Relaxed structures from a DFT study of Sc on Hf's site next to Ta on Hf's site in HfO2 (P21/c)

They can include metastable forms, forms that only their symmetry keeps from distorting, and reference structures, such as a clean host or a free molecule. Many lattices were held, and may come from another functional. Learned potentials proposed many of the starting structures, and made any amorphous part.

A supercell with the defect (46 Hf, 96 O, 1 Sc and 1 Ta atoms, charge +1, net moment 1 μB), relaxed in HSE06:
144
Lattice="-4.2489 10.3633 -5.2169 4.2489 10.3633 5.2169 11.0918 -5.1816 -5.2374" pbc="T T T"
Hf 7.713 5.4 -8.943
O 6.176 6.514 -7.967
O 6.653 3.846 -7.732
O 6.65 9.026 -7.73
O 8.478 6.029 -7.069
O 8.479 0.878 -7.046
O 3.369 6.063 -7.033
O 8.497 11.229 -7.049
Hf 5.087 4.967 -6.755
Hf 5.089 10.147 -6.75
Hf 7.304 2.378 -6.31
Hf 7.312 7.549 -6.323
Hf 2.184 7.556 -6.303
O 9.019 -1.707 -6.027
O 3.906 3.467 -6.032
O 9.018 3.465 -6.032
O -1.203 8.628 -5.964
O 9.025 8.637 -6.039
O 3.894 8.65 -6.031
O 10.855 1.251 -5.371
O 5.742 6.442 -5.354
O 0.662 11.631 -5.353
O 10.853 -3.927 -5.347
O 5.741 1.258 -5.342
O 10.849 6.428 -5.336
O 0.577 6.456 -5.326
O 5.734 11.638 -5.341
O 10.903 11.619 -5.345
O 6.213 3.93 -5.119
O 1.005 9.031 -5.069
O 6.215 9.113 -5.127
O 8.044 1.718 -4.415
O 2.918 6.905 -4.426
O 8.055 6.893 -4.449
O -2.166 12.045 -4.432
O 3.001 12.06 -4.414
O 8.051 12.079 -4.441
Hf 4.643 2.813 -4.158
Hf 9.761 2.808 -4.152
Hf 9.766 7.99 -4.152
Hf 9.763 13.17 -4.15
Hf 9.769 -2.361 -4.147
Ta -0.483 8.007 -4.132
Hf 4.64 8.005 -4.147
Hf -0.449 13.133 -4.134
Hf 4.773 13.228 -4.14
Hf 6.867 0.213 -3.696
Hf 12 0.206 -3.714
Hf 1.746 5.4 -3.713
Hf 6.868 5.413 -3.712
Hf 11.988 5.399 -3.704
Hf 6.879 10.572 -3.7
Hf 11.986 10.571 -3.7
Hf 6.894 15.791 -3.7
Sc 1.701 10.487 -3.63
O 8.587 -0.859 -3.409
O 3.463 4.317 -3.426
O 8.579 4.305 -3.42
O -1.626 9.413 -3.445
O 3.494 9.516 -3.436
O 8.591 9.485 -3.417
O 3.45 14.594 -3.405
O 8.599 14.682 -3.429
O 0.147 6.565 -2.794
O 5.308 1.342 -2.738
O 10.433 1.33 -2.743
O 5.295 6.522 -2.735
O 10.422 6.524 -2.734
O 0.142 11.69 -2.696
O 5.328 11.722 -2.735
O 10.423 11.699 -2.742
O 5.304 16.883 -2.726
O 5.781 -1.318 -2.474
O 10.894 3.846 -2.516
O 0.662 3.861 -2.504
O 5.768 3.858 -2.515
O 0.599 8.975 -2.516
O 5.79 9.036 -2.508
O 10.908 9.041 -2.507
O 0.678 14.201 -2.503
O 5.801 14.232 -2.513
O 2.503 0.863 -1.809
O 7.61 0.887 -1.763
O 2.457 6.042 -1.821
O 7.615 6.069 -1.836
O 12.73 6.054 -1.82
O 7.623 11.239 -1.824
O 2.502 11.256 -1.813
O 2.507 16.422 -1.828
Hf 4.198 10.16 -1.557
Hf 4.222 -0.2 -1.514
Hf -0.908 4.957 -1.527
Hf 4.193 4.971 -1.541
Hf 9.324 4.973 -1.549
Hf 9.331 10.149 -1.534
Hf -0.89 10.161 -1.509
Hf -0.885 15.313 -1.532
Hf 4.207 15.322 -1.529
Hf 1.33 2.375 -1.088
Hf 6.411 2.413 -1.141
Hf 11.573 2.368 -1.117
Hf 1.319 7.557 -1.078
Hf 6.432 7.561 -1.095
Hf 11.551 7.558 -1.097
Hf 1.321 12.723 -1.091
Hf 6.442 12.732 -1.091
Hf 1.32 17.917 -1.1
O 3.048 3.456 -0.808
O 8.159 3.478 -0.788
O 13.286 3.451 -0.828
O 3.032 8.647 -0.817
O 8.148 8.653 -0.797
O 3.031 13.837 -0.793
O 4.867 6.425 -0.124
O 9.99 6.443 -0.125
O 4.875 11.624 -0.126
O 0.245 3.918 0.114
O 5.372 3.902 0.107
O 10.505 3.947 0.094
O 0.243 9.109 0.108
O 5.345 9.102 0.108
O 10.46 9.11 0.116
O 0.232 14.289 0.12
O 5.349 14.3 0.092
O 0.248 19.463 0.113
O 2.07 6.899 0.793
O 7.19 6.873 0.782
O 12.302 6.92 0.786
O 2.068 12.081 0.803
O 7.186 12.073 0.786
O 2.148 17.277 0.811
Hf 3.785 7.99 1.072
Hf 8.889 7.988 1.078
Hf 3.781 13.167 1.071
Hf 6 5.388 1.512
Hf 6.007 10.574 1.518
O 2.618 4.29 1.805
O 2.616 9.493 1.807
O 7.712 9.471 1.833
O 2.604 14.672 1.809
O 4.445 6.511 2.485
O 4.451 11.699 2.492
O 4.925 9.021 2.723
Hf 3.355 10.148 3.687
